{"compound": "TiNb2CN2", "space_group": "P-3m1, No. 164", "system": "lead substitutional on titanium, sublattice concentration 1/4", "method": "MS2", "DOS near EF (about ±0.4 eV) [states/eV per atom]": 0.393}
{"compound": "diamond-cubic Ge(1 1 1) surface", "system": "10.0 Å layer with hydrogen surface passivation", "method": "HSE", "valence band maximum below the vacuum level [eV]": 4.87}
{"compound": "AgCuAl2O4(11-20) surface", "space_group": "P-6m2, No. 187", "system": "4.4 Å thick film", "method": "GGA-PBE", "surface energy σ [J m-2]": 1.29}
{"compound": "CaZrBi2(11-20) surface", "space_group": "R-3m, No. 166", "system": "4.3 Å thick film", "method": "PET-OMAD-S (machine-learned potential)", "surface energy σ [J m-2]": 0.63}
{"compound": "Ge5SSeTe3(0 1 0) surface", "space_group": "Cm, No. 8", "system": "8.2 Å thick film", "method": "HSE", "calculated E_gap [eV]": 1.32}
{"compound": "AgGaAsBr", "space_group": "Cc", "method": "GGA-PBEsol", "ΔEf [eV per atom]": -0.22}
{"compound": "Ge3Si(1 1 0) surface", "space_group": "C2/m, No. 12", "system": "7.6 Å layer with hydrogen surface passivation", "method": "GGA-PBEsol", "valence band maximum below the vacuum level [eV]": 4.81}
{"compound": "Sc4InN5", "space_group": "C2/m", "system": "neutral Sc vacancy (site 2 of 2), 30-atom cell, from the pure elements", "method": "PET-OMat-S (machine-learned potential)", "formation energy E_f [eV]": 8.92}